DFT results

a-InGaZnO4 containing one V_O (cooling rate = 270 K/ps), averaged over all O with 2 Ga and 1 Zn nearest neighbours by r2SCAN (remark: a learned potential made the glass; not checked against measurements) => ΔE vs the average O site for the +2 charge state 0.23 eV